Calculated properties

Calculations on Li₈Se₆Th in R3̄, rhombohedral with r2SCAN yield a calculated direct gap Eg,dir with spin-orbit coupling included of 3.59 eV.
With r2SCAN, we obtain for CuLa₃Ni in C2/m, monoclinic a mean Bader charge on lanthanum atoms of 0.89 e, a mean Bader charge on nickel atoms of -1.41 e and a mean Bader charge on copper atoms of -1.25 e.
Calculations on zirconium tungsten molybdate in R3, rhombohedral with HSE06 yield a calculated direct gap Eg^dir of 4.51 eV, a calculated band gap with SOC of 4.36 eV and a calculated direct gap Eg,dir with spin-orbit coupling included of 4.49 eV.
With r2SCAN, we obtain for Ag₂AlHf₂InPd₂ in P4̄m2, tetragonal an elastic tensor component C11 of 217 GPa, an elastic tensor component C12 of 79.4 GPa, an elastic tensor component C13 of 138 GPa, an elastic tensor component C33 of 155 GPa, an elastic tensor component C44 of 71.0 GPa and an elastic tensor component C66 of 11.9 GPa.
With r2SCAN, we obtain for yttrium niobate in I4₁/amd, tetragonal an energy separation between the two highest valence bands of 0.00 eV.
With r2SCAN, we obtain for MgPtSrZn₂ in Imm2, orthorhombic a ΔHf of -0.52 eV atom⁻¹.
With r2SCAN shifted to the HSE06 gap, we obtain for AtO₆PtRb in P312, trigonal a n(0) of 2.29, a high-frequency dielectric constant ε∞ of 5.24, a real refractive index (589 nm) of 2.95, a long-wavelength birefringence of 0.526, a Δn at 589 nm of 1.321 and a threshold energy for direct absorption of 1 per micrometer of 2.32 eV.
With r2SCAN+rVV10, we obtain for Bi₂CY₄ in I4/mmm, tetragonal a carbon electric field gradient (Vzz) of 0.60 ×10²¹ V/m², an asymmetry parameter of the electric field gradient at C of 0.00, a bismuth electric field gradient (Vzz) of -16.4 ×10²¹ V/m², an asymmetry parameter of the electric field gradient at Bi of 0.00, a magnitude of the Bi quadrupole coupling constant of 167 MHz and a Bi NQR frequency ν_NQR (highest line) of 27.9 MHz.
With r2SCAN+rVV10, we obtain for As₂BaS₄ in P1, triclinic an average Bader volume per Ba atom of 28.1 Å³, an average Bader volume per As atom of 21.1 Å³ and an average Bader volume per S atom of 29.6 Å³.
With r2SCAN, we obtain for Ca₂Pd₃ in Immm, orthorhombic a spectral reflectance R(λ) at 450 nm of 49 %, a spectral reflectance R(λ) at 550 nm of 49 %, a spectral reflectance R(λ) at 633 nm of 45 % and a spectral reflectance R(λ) at 650 nm of 46 %.
Calculations on lanthanum tantalate in P2/c, monoclinic with r2SCAN yield an electron occupation of the 2p subshell per oxygen atom of 4.8 and an occupied O 2p band centre relative to the VBM of -2.00 eV.
With r2SCAN+rVV10, we obtain for Ce₃Rb₄S₈Th in R3̄m, rhombohedral a total magnetic moment per atom of 0.00 Bohr magnetons per atom.
With HSE06, we obtain for Ruddlesden–Popper Fe₂La₂O₇Sr in I4/mmm, tetragonal a largest unsigned sphere-projected magnetic moment among iron sites of 3.89 μB.
Calculations on CMnNa₃O₇Si in P2₁/m, monoclinic with r2SCAN+U yield a CBM effective mass of 1.60 m_e.
Calculations on CuNiO₂ in P6₃/mmc, hexagonal with r2SCAN+U yield a spectral position of the reflectivity minimum of 480 nm and a reflectance at the dip of 7 %.
Calculations on C₇H₅BrN₂S in P1̄, triclinic with r2SCAN+rVV10 yield a magnitude of the Br quadrupole coupling constant of 582 MHz and a Br NQR frequency ν_NQR (highest line) of 291 MHz.